DFT results

VIrB (space group No. 62) was studied in DFT (PBEsol), where its rigidity modulus equals 125 GPa and its Young's modulus of elasticity equals 330 GPa.

1T-HfS2 (space group P-3m1) was studied in vdW-DF-cx, where its net magnetic moment μ equals 0.0 Bohr magnetons per atom.

Within r2SCAN, harmonic, Ni6GeSiB (space group No. 174) is found to have a min ω_opt(Γ) (r2SCAN, < 0 if imaginary) of 142 cm-1, a r2SCAN frequency of the highest-lying Γ phonon before the LO-TO correction of 573 cm-1, a lowest r2SCAN phonon frequency at zone-boundary points q = G/2 (negative if imaginary) of -45 cm-1, a frequency of the leading phonon instability in r²SCAN (negative, 0 if no mode is unstable) of -45 cm-1 and a highest frequency in the r²SCAN phonon dispersion of 642 cm-1.

Within r2SCAN meta-GGA, the (102) surface of HoScGa (space group Pnma) is found to have an E_surf of 1.3 J/m2.